HSE06+SOC run on GaSb0.5P0.5–AlP heterointerface on a (110) GaAs0.605P0.395 substrate finished: conduction-band offset (AlP minus GaSb0.5P0.5) = -0.0660 eV, valence-band offset (GaSb0.5P0.5 minus AlP) = 1.50 eV, calculated band gap E_g of GaSb0.5P0.5 = 0.706 eV, calculated band gap E_g of AlP = 2.14 eV
r2SCAN+rVV10 with HSE06 band edges run on single-layer PtSe2 in contact with Cu(111) (remark: this method failed a lab check: a barrier's change between two contacts, against spectra) finished: φ_Bn = 0.908 eV, φ_Bp = 0.833 eV
r2SCAN+rVV10 run on TiSe2(0001) [P-3m1] on Sb(0001) [R-3m] finished: W_sep = 0.353 J/m2, minimum distance across the interface d_min = 3.25 Å, contact potential difference Φ(TiSe2) − Φ(Sb) = 1.30 eV
r2SCAN+rVV10 run on Fm-3m Au(111) on Cmcm NbB(010), fit 3 finished: W_sep = 3.57 J/m2, minimum distance across the interface d_min = 2.70 Å, contact potential difference Φ(Au) − Φ(NbB) = 1.16 eV
r2SCAN+rVV10 run on YScO3(110) [Pnma] on SnNb2O6(100) [C2/c] finished: W_sep = 1.11 J/m2, minimum distance across the interface d_min = 2.16 Å, interface dipole Δ = -1.04 eV
r2SCAN+rVV10 run on RbCl(100) [Fm-3m] on GeAsSe(001) [Pnna] finished: W_sep = 0.210 J/m2, minimum distance across the interface d_min = 3.40 Å, interface dipole Δ = -0.371 eV
r2SCAN+rVV10 with HSE06 band edges run on BeSiN2(100) [Pna2_1] with a Li2O(111) [Fm-3m] overlayer finished: valence-band offset (Li2O minus BeSiN2) = -0.837 eV, conduction-band offset (Li2O minus BeSiN2) = -0.673 eV
r2SCAN+rVV10 with HSE06 band edges run on 4H SiC(11-20) with a Si2N2O(110) [Cmc2_1] overlayer finished: valence-band offset (Si2N2O minus SiC) = -1.95 eV, conduction-band offset (Si2N2O minus SiC) = 1.56 eV
r2SCAN+rVV10 run on RbF(100) [Fm-3m] on PdP2O6(210) [Pmna] finished: W_sep = 1.03 J/m2, minimum distance across the interface d_min = 1.98 Å, interface dipole Δ = -3.36 eV
r2SCAN+rVV10 run on PbF2(110) [Fm-3m] on BaTiO3(010) [Amm2] finished: W_sep = 1.66 J/m2, minimum distance across the interface d_min = 2.09 Å, interface dipole Δ = -0.279 eV
r2SCAN+rVV10 run on P-3m1 MgBr2(0001) on P-3m1 AgScSe2(0001), fit 2 finished: W_sep = 0.378 J/m2, minimum distance across the interface d_min = 3.05 Å, interface dipole Δ = -0.573 eV
r2SCAN+rVV10 with HSE06 band edges run on La2O2S(0001) [P-3m1] with a La2O3(0001) [P-3m1] overlayer finished: valence-band offset (La2O3 minus La2O2S) = -0.707 eV, conduction-band offset (La2O3 minus La2O2S) = 0.484 eV